First-principles data

| Compound | Symmetry | Functional | Result |
|---|---|---|---|
| Ca1 In1 Mg2 | Pmmn, No. 59 | r²SCAN | Mg quadrupolar coupling magnitude 3.91 MHz; highest pure quadrupole resonance frequency of magnesium 1.17 MHz; V<sub>zz</sub>(In) 6.75 ×10²¹ V/m²; EFG asymmetry (In) 0.14; In quadrupolar coupling magnitude 126 MHz; highest pure quadrupole resonance frequency of indium 21.0 MHz |
| Mo1 Nb1 S3 | P2<sub>1</sub>/m, No. 11 | r²SCAN | electronic DOS at the Fermi energy 0.29 per eV per atom |
| Al2 Am1 O6 Pu1 | I-42m, No. 121 | r²SCAN+U | number of 3p electrons per aluminum atom in filled states 0.6; band center ε_3p − E<sub>F</sub> of occupied Al states -6.31 eV; number of 6d electrons per plutonium atom in filled states 1.2; band center ε_6d − E<sub>F</sub> of occupied Pu states -5.17 eV; number of 5f electrons per plutonium atom in filled states 5.2; band center ε_5f − E<sub>F</sub> of occupied Pu states -1.25 eV |
| Co1 Ge4 | I4/mmm, No. 139 | r²SCAN | cell volume per atom 16.5 Å3/atom |
| Cl8 Li1 Nb3 | Cmce, No. 64 | r²SCAN+SOC | spin-orbit-induced spin splitting in the valence band 0.00 meV; spin-splitting parameter α of the valence band 0.00 eV Å; spin-splitting energy ΔE (CB) 0.00 meV; spin-splitting coefficient α for conduction electrons 0.00 eV Å |
| Sc4TaCo5 | P4/mmm | r²SCAN | average Bader volume of Sc 10.8 Å³; average Bader volume of Ta 14.9 Å³; average Bader volume of Co 19.1 Å³ |
| Cu2 In2 S1 Te3 | C2, No. 5 | r²SCAN+rVV10 | modulus of rigidity (G) 22.8 GPa; elastic modulus 60.5 GPa; Poisson coefficient 0.32; density 5.86 g/cm3; incompressibility K 57.0 GPa; universal anisotropy factor A<sub>U</sub> 0.86 |
| Hf5 Sc1 | Cm, No. 8 | r²SCAN | imaginary dielectric function ε<sub>2</sub> (interband only) at 3 eV 18; imaginary dielectric function ε<sub>2</sub> (interband only) at 5 eV 6.0 |
| O1 Sc1 Ta1 Zr2 | P4/mmm, No. 123 | r²SCAN | reflectivity for light of wavelength 450 nm 56 %; reflectivity for light of wavelength 550 nm 59 %; reflectivity for light of wavelength 633 nm 59 %; reflectivity for light of wavelength 650 nm 59 % |
| C<sub>15</sub>H<sub>12</sub>ClN<sub>3</sub>O<sub>5</sub> | P2<sub>1</sub>, No. 4 | r²SCAN+rVV10 | nearest-neighbour C–Cl distance 1.74 angstrom |
| Ag5 Pt1 | P4/mmm, No. 123 | r²SCAN | bulk modulus 122 GPa |
| Bi2 Mg1 S4 | Fd-3m, No. 227 | r²SCAN+rVV10 | ⟨q<sub>Bader</sub>⟩(Bi) 1.41 e; ⟨q<sub>Bader</sub>⟩(Mg) 1.69 e; ⟨q<sub>Bader</sub>⟩(S) -1.13 e |
| Cr1 Li2 Se4 V1 | P2/m, No. 10 | r²SCAN | magnetic moment at the Cr site 2.97 μB; magnetic moment at the V site 1.88 μB |
| Cs3 F3 Mo2 O6 | P6<sub>3</sub>/mmc, No. 194 | r²SCAN | band gap pressure coefficient -7.1 meV/GPa; calculated ∂E<sub>g</sub>/∂(ln V) 0.17 eV; calculated direct band gap deformation potential ∂E<sub>g</sub>,dir/∂ln V 0.23 eV; incompressibility K 24.4 GPa |
| Al2 Ca1 F8 | C2/c, No. 15 | r²SCAN | modulus of rigidity (G) 25.9 GPa; elastic modulus 65.9 GPa; Poisson coefficient 0.27; density 3.03 g/cm3; incompressibility K 31.6 GPa; universal anisotropy factor A<sub>U</sub> 3.7 |
| BaLa8Ir5 | C2/m | r²SCAN | nearest-neighbour La–Ir distance 2.83 angstrom; nearest-neighbour Ba–La distance 4.28 angstrom |
| Cu1 Hf4 Ru1 | P4/mmm, No. 123 | r²SCAN | ⟨q<sub>Bader</sub>⟩(Hf) 0.71 e; ⟨q<sub>Bader</sub>⟩(Ru) -1.69 e; ⟨q<sub>Bader</sub>⟩(Cu) -1.15 e |
| F6 H6 O2 U1 | C2/m, No. 12 | r²SCAN+rVV10 | U spin moment magnitude (with SOC) 1.56 μB; total spin moment (SOC included) 1.90 μB per formula unit |
| Mg2ZnGa3 | Fmmm | r²SCAN | ΔH<sub>f</sub> -0.10 eV/atom |
| Li1 O3 Pu1 Rb1 | P2<sub>1</sub>/m, No. 11 | r²SCAN | electron effective mass m* 14.00 m_e |
| HfRhPtIn | F-43m | r²SCAN | density of states at the Fermi level with spin-orbit coupling 0.51 per eV per atom |
| K2AuI | P21/m | r²SCAN+rVV10 | cell volume per atom 36.4 Å3/atom |
| H6 Ir1 Na1 Tl2 | P-3m1, No. 164 | r²SCAN | number of 5d electrons per iridium atom in filled states 8.0; occupied Ir 5d band center relative to the valence band maximum -1.86 eV; number of 6s electrons per thallium atom in filled states 1.9; occupied Tl 6s band center relative to the valence band maximum -3.72 eV; number of 6p electrons per thallium atom in filled states 1.0; occupied Tl 6p band center relative to the valence band maximum -2.49 eV |
| Al1 Ni1 Rh1 Y2 | Imm2, No. 44 | r²SCAN | modulus of rigidity (G) 34.0 GPa; elastic modulus 92.0 GPa; Poisson coefficient 0.35; density 6.28 g/cm3; incompressibility K 104 GPa; universal anisotropy factor A<sub>U</sub> 0.92 |